Relaxed structures from a DFT study of the gas-phase insertion HfI4 + SiF2 → Hf(SiF2I)I3

They can include metastable forms and fragments. Learned potentials proposed many of the starting structures.

A free molecule (2 F, 1 Hf, 4 I and 1 Si atoms, singlet), relaxed in ωB97X-D3(BJ):
8
pbc="F F F"
Hf -0.997 0.112 0.57
F 1.916 0.887 -1.851
Si 1.423 0.072 -0.576
F 2.675 -0.831 -0.192
I -0.352 -1.653 -1.548
I -1.284 2.676 -0.003
I -3.462 -0.926 0.659
I 0.081 -0.338 2.94

The reactants' complex (2 F, 1 Hf, 4 I and 1 Si atoms, singlet), relaxed in ωB97X-D3(BJ):
8
pbc="F F F"
Hf -0.388 -0.816 0.412
I -2.934 -1.162 -0.243
I 1.561 -0.659 -1.561
I 0.005 0.291 2.784
I 0.278 -3.329 0.955
F 1.554 2.472 -0.412
Si 0.522 1.965 -1.539
F -0.597 1.238 -0.396
